| Crystal | Symmetry | System | Method | Result |
|---|---|---|---|---|
| intermetallic FePd$_{6}$Cu$_{5}$ | Cmmm, orthorhombic | - | DFT (r2SCAN) | ρ × λ (worst axis) 17.8 ×10⁻¹⁶ Ω m²; transport spin polarization P$_{t}$ 56 % |
| SrSn$_{4}$Se$_{5}$ (strontium tin selenide) | Immm, orthorhombic | 119Sn Mössbauer spectroscopy | r2SCAN+rVV10 | average isomer shift relative to CaSnO$_{3}$ or SnO$_{2}$ 3.77 mm/s |
| La4RuAg2 | C2/m | - | DFT (r2SCAN) | modulus of rigidity (G) 10.5 GPa; Young's modulus 28.8 GPa; negative ratio of transverse to axial strain 0.36; density 6.91 g/cm3; bulk modulus (K) 24.8 GPa; Ranganathan–Ostoja-Starzewski anisotropy index 5.2 |
| intermetallic Sr$_{6}$MgCu | Amm2, orthorhombic | - | DFT (r2SCAN) | V/N 46.0 Å3/atom |
| CsRbPdH$_{2}$ (cesium rubidium palladium hydride) | R3m, rhombohedral | - | r2SCAN+rVV10 shifted to the HSE06 gap | refractive index for 589 nm light polarised normal to the c axis 2.18; refractive index at 589 nm for light polarized along c 1.87 |
| Ca$_{3}$Te$_{2}$Se | P$\bar{3}$m1, trigonal | - | r2SCAN+rVV10 | V/N 29.8 Å3/atom |
| TlV$_{2}$S$_{4}$ (thallium vanadium sulfide) | Imm2, orthorhombic | - | DFT (r2SCAN) | effective mass of holes in the c direction 2.4 m_e; m*$_{h}$,b 2.5 m_e; hole effective mass along the a axis 4.3 m_e |
| C$_{8}$H$_{15}$ClFNO$_{4}$ | P$\bar{1}$, triclinic | - | r2SCAN+rVV10 | energy separation between the two highest valence bands 0.00 eV |
| intermetallic Sc$_{3}$Ru$_{2}$Cd | P4/mmm, tetragonal | - | DFT (r2SCAN) | Sc 3d orbital occupancy per atom 1.9; band center ε_3d − E$_{F}$ of occupied Sc states -1.84 eV; Ru 4d orbital occupancy per atom 7.6; band center ε_4d − E$_{F}$ of occupied Ru states -1.95 eV; Cd 4d orbital occupancy per atom 9.9; band center ε_4d − E$_{F}$ of occupied Cd states -8.99 eV |
| Ba2CaFeO6 | Fm-3m | - | r2SCAN+U | imaginary part of the interband dielectric function at 3 eV 7.9; imaginary part of the interband dielectric function at 5 eV 3.6 |
| Ca2AsP | P-6m2 | - | hybrid DFT (HSE06) | calculated band gap E$_{g}$ 0.77 eV |
| intermetallic La$_{2}$MgPd$_{3}$Al$_{4}$ | P$\bar{4}$m2, tetragonal | - | DFT (r2SCAN) | imaginary part of the interband dielectric function at 3 eV 6.6; imaginary part of the interband dielectric function at 5 eV 7.9 |